- triclinic OsSi$_{2}$P$_{4}$ [P1, triclinic], (110) surface plane: r2SCAN (remark: may be polar) surface energy 1.53 J/m²
- Gd2Ru2O7 [Fd-3m], (210) surface: r2SCAN (remark: may be polar) surface energy 1.72 J/m²
- clathrate-I germanium, (110) surface plane: r2SCAN surface energy 1.00 J/m²; vs expt.: Ge (Fd-3m): surface energy 1.06 J/m² ({111} implied)
- rhombohedral AlSmCaSiO$_{6}$ [R3, rhombohedral], (11-20) surface plane: r2SCAN surface energy 1.64 J/m²
- rhombohedral AcNaS$_{2}$ [R-3m, rhombohedral], (0001) surface plane: r2SCAN+rVV10 (remark: may be polar) surface energy 1.19 J/m²
- tetragonal AlGaCuLiS$_{4}$ [I-4, tetragonal], (110) surface plane: r2SCAN surface energy 0.62 J/m²
- trigonal Hf$_{3}$ScCsSe$_{8}$ [P-3m1, trigonal], (0001) surface plane: r2SCAN+rVV10 surface energy 0.17 J/m²
- tetragonal AlGaNa$_{2}$Se$_{4}$ [I-42m, tetragonal], (100) surface plane: r2SCAN surface energy 0.20 J/m²
- zincblende manganese telluride, (331) surface plane: r2SCAN+rVV10 (remark: may be polar) surface energy 0.58 J/m²
- orthorhombic Be$_{2}$GeSiN$_{4}$ [Pmn2$_{1}$, orthorhombic], (010) surface plane: r2SCAN surface energy 1.26 J/m²
- orthorhombic AlMoWTa [Pmmm, orthorhombic], (201) surface plane: r2SCAN surface energy 2.82 J/m²
- TlIn7N8 [P3m1], (21-30) face: r2SCAN+rVV10 surface energy 1.64 J/m²
- In4Nb7Mo5O24 [Cm], (001) surface: r2SCAN (remark: perhaps lowered by a distortion) surface energy 0.13 J/m²
- cubic AlZnCu [F-43m, cubic], (100) surface plane: r2SCAN surface energy 0.85 J/m²
- Nb3Al2C [P4132], (210) surface: r2SCAN surface energy 2.58 J/m²
- Al35P36H3 [P3m1], (11-20) surface: r2SCAN surface energy 0.93 J/m²
- Ga9Ge2SiBiAs5 [Cm], (11-1) surface: r2SCAN surface energy 0.65 J/m²
- orthorhombic silicon carbide [Cmc2$_{1}$, orthorhombic], (001) surface plane: r2SCAN (remark: may be polar) surface energy 2.06 J/m²; vs expt.: SiC (phase not stated): mean surface energy 2.8 J/m² (ceramic)
- monoclinic Ni$_{3}$Zr$_{4}$Ge [Pm, monoclinic], (21-1) surface plane, spin polarization neglected: PBEsol surface energy 1.74 J/m²
- trigonal Ag$_{2}$CuPt$_{3}$ [P-3m1, trigonal], (01-12) surface plane: r2SCAN+rVV10 surface energy 1.77 J/m²
- rhombohedral Zr$_{6}$AlLiI$_{12}$ [R-3, rhombohedral], (3-1-21) surface plane: r2SCAN+rVV10 surface energy 0.29 J/m²
- orthorhombic Si$_{5}$O$_{4}$N$_{4}$ [Pca2$_{1}$, orthorhombic], (120) surface plane: r2SCAN surface energy 2.46 J/m²
- monoclinic Cd$_{2}$Tl$_{6}$Br$_{3}$Cl$_{7}$ [Cm, monoclinic], (31-1) surface plane: r2SCAN+rVV10 surface energy 0.30 J/m²
- tetragonal Al$_{2}$CuPN$_{4}$ [I-4, tetragonal], (101) surface plane: r2SCAN surface energy 2.27 J/m²
- chalcopyrite zinc tin nitride [I-42d, tetragonal], (102) surface plane: r2SCAN surface energy 1.76 J/m²
- monoclinic IrTiLa$_{2}$O$_{6}$ [P2$_{1}$/c, monoclinic], (001) surface plane: r2SCAN (remark: perhaps lowered by a distortion) surface energy 0.62 J/m²
- Th2O2S [P-3m1], (0001) surface: PBEsol surface energy 0.92 J/m²
- AgHgVO4 [P21/c], (100) surface: r2SCAN (remark: perhaps lowered by a distortion) surface energy 0.53 J/m²
- tetragonal LuBa$_{2}$BO$_{2}$N$_{2}$ [P4/mmm, tetragonal], (110) surface plane: r2SCAN surface energy 0.87 J/m²
- orthorhombic CaYO$_{4}$B [Pnma, orthorhombic], (210) surface plane: r2SCAN surface energy 0.74 J/m²
- monoclinic Re$_{2}$Mo$_{3}$W$_{3}$Zr$_{4}$ [C2/m, monoclinic], (201) surface plane: r2SCAN surface energy 3.09 J/m²
- orthorhombic B$_{5}$CN$_{4}$ [Pmma, orthorhombic], (102) surface plane: PBEsol surface energy 3.45 J/m²